Calculated properties

| Crystal | Symmetry | Method | Result |
|---|---|---|---|
| tetragonal Ba₂Mg₂GeSi | P4mm, tetragonal | HSE06 | calculated band gap Eg 0.00 eV |
| orthorhombic ordered In₀.₂₅Ga₀.₇₅ | Cmcm, orthorhombic | r²SCAN | cell volume per atom 20.4 Å³/atom |
| Mg3GaSn2 | Cmmm | r²SCAN | cell volume per atom 21.9 Å³/atom |
| trigonal SrGaAtO₆ | P3̄1c, trigonal | r²SCAN | electron density-of-states effective mass 0.68 m0; NC (300 K) 1.4e+19 per cm³; gap to the next-higher conduction band 0.24 eV; effective mass of a hole (m*h) 8.0 m0; hole density-of-states effective mass 18 m0; VB effective density of states at 300 K 1.9e+21 per cm³ |
| Mg3Hf2Ni2 | Cmmm | r²SCAN | unscreened free-electron (Drude) plasma energy 4.14 eV; lowest unscreened intraband plasma energy over electric-field directions 2.79 eV; position of the lowest plasmon resonance 13.79 eV; localised surface plasmon Q factor (−ε1/ε2) for 633 nm light 0.37; solar absorptivity of the opaque material 36 %; visible light transmission (VLT) through a 10 nm film 26 % |
| monoclinic C₅H₇NO₅S | P2₁/c, monoclinic | r²SCAN+rVV10 | CBM effective mass 6.90 m0 |
| orthorhombic MgIrSn | Pnma, orthorhombic | r²SCAN | N(EF) 0.35 per eV per atom |
| C2H8Cl2MnN4O2 | Iba2 | r²SCAN+rVV10 | occupation n_2p per N atom 4.2; centre of gravity of the occupied N 2p states with respect to the top of the valence band -6.34 eV; occupation n_1s per H atom 0.5; centre of gravity of the occupied H 1s states with respect to the top of the valence band -8.77 eV; occupation n_3p per Cl atom 5.7; centre of gravity of the occupied Cl 3p states with respect to the top of the valence band -2.99 eV |